(101) surface of α-cristobalite SiO2 bearing 2.4 trimethylsiloxy and 2.4 OH groups per square nanometer, Cl atom (in BCl2; bonded to B; one of 2 alike) of reacted BCl3 (split into CH3BCl2 (with CH3 from the slab, with no bond to the surface) and Cl (on Si)), coverage 0.61 per nm²; r²SCAN ΔSCF on r²SCAN+rVV10 geometries (remark: not checked against measurements; one of several forms of this termination; other products may be lower); core-level Cl 2p3/2 binding-energy shift (relative to Cl bonded to B in gaseous BCl3): -1.80 eV; initial-state part of the Cl 2p3/2 shift (relative to Cl bonded to B in gaseous BCl3): -1.04 eV; final-state (screening) part of the Cl 2p3/2 shift (relative to Cl bonded to B in gaseous BCl3): -0.76 eV
tungsten trioxide (WO3) [P2_1/c, #14], magnesium interstitial (Mg_i); r²SCAN with HSE06 band edges (remark: a lower state may be missing; a further charge may be stable); highest stable charge: 2 e; lowest stable charge: 0.00 e
O-covered Mo(110) (0.50 ML, threefold sites, 2×1), Cl atom (in Cl3MoO; bonded to Mo) of reacted MoOCl4 (split into Cl3MoO (on Mo and O) and Cl (on Mo)), coverage 0.89 per nm²; r²SCAN ΔSCF on r²SCAN+rVV10 geometries (remark: not checked against measurements; other products may be lower); core-level Cl 2p3/2 binding-energy shift (relative to Cl bonded to Mo in gaseous MoOCl4, after adding the adsorbate-free surface's work function): -3.46 eV; initial-state part of the Cl 2p3/2 shift (relative to Cl bonded to Mo in gaseous MoOCl4, after adding the adsorbate-free surface's work function): -1.29 eV; final-state (screening) part of the Cl 2p3/2 shift (relative to Cl bonded to Mo in gaseous MoOCl4, after adding the adsorbate-free surface's work function): -2.17 eV
Sn in place of one Rh atom 1.2 Å below the Rh(110) surface; RPBE on rescaled rev-vdW-DF2 geometries (remark: the same calculation in rev-vdW-DF2 missed its lab check on pure metals; reference state: run without spin, though it may be magnetic); segregation energy (from the like site 5.2 Å deep, negative if this site is favored): -0.59 eV
AlH(CH3)Cl(ads) on Al3Sc(111) with Al/Sc termination; RPBE//rev-vdW-DF2 (remark: the same calculation in rev-vdW-DF2 missed its lab check on binding energies; some starts fell apart, so it may be short-lived); harmonic free energy of adsorption at 10 Pa (200 °C): 0.30 eV; harmonic free energy of adsorption at 10 Pa (300 °C): 0.56 eV; harmonic free energy of adsorption at 10 Pa (400 °C): 0.82 eV
Si2N2O [Cmc21], vacancy of N, charge -1, atom: Si with 1 O at 1.68 Å, 2 N at 1.84 to 1.93 Å and 2 Si at 2.45 to 2.46 Å, 1.2 Å from the defect; DFT (r2SCAN) (remark: the vacancy's electrons may be shared out unevenly); Bader charge of Si (ground state): 2.40 e; change in the Bader charge of Si (from the perfect crystal): -0.73 e
rutile titanium dioxide [P4_2/mnm, #136], hydrogen interstitial (H_i), charge 0, spin 1/2, about C1 symmetry, nucleus: Ti with 6 O at 1.97 to 2.12 Å, with the most spin; DD-PBE0 on HSE06 geometries (remark: hardly checked against measurements for such a metal; the orbital term is left out, and may be large); axial ⁴⁷Ti hyperfine coupling b (A∥ = a + 2b): 11.3 MHz
gas-phase dissociative ionization e⁻ + SnMeBr2 → SnBr2⁺ + CH3 + 2 e⁻; B2GP-PLYP-D3(BJ)//ωB97X-D3(BJ) (remark: not checked against measurements); thermochemical threshold energy at 0 K: 10.39 eV
loss of NCO from Hf(NCO)2 to give Hf(NCO) in the gas phase; CCSD(T)//ωB97X-D3(BJ) (remark: not checked against measurements); bond dissociation energy at 0 K: 5.40 eV
[BiCl4(H2O)2]⁻ + Cl⁻ = [BiCl5(H2O)]²⁻ + H2O (aqueous); PBE0-D3(BJ)/SMD//B3LYP-D4 with no outer waters (remark: the same calculation in ωB97M-V/SMD missed its lab check; the method's mean absolute error on like measurements is 8.8 log units); log10 of the binding constant at 25 °C: 5.2
gas-phase dissociation Mo(EtCp)(NO)⁺ → Mo(EtCp) + NO⁺; ωB97M-V//ωB97X-D3(BJ) (remark: not checked against measurements; spin-contaminated); dissociation energy at 0 K: 6.41 eV
clean (110) facet of W, reaction AlMe2(OiPr) → AlC4H10O* + CH3* (AlMe2(OiPr) = isopropoxodimethylaluminium) at a full inhibitor layer of butanethiol (bound by BuSH → C4H9* + S* + ½ H2; 2.7 per nm²), 1.48 nm² cell; rev-vdW-DF2//r²SCAN+rVV10 (remark: not checked against measurements; the inhibitors move aside, over an unknown barrier); reaction energy (from the separated reactants to the adsorbed products): -1.36 eV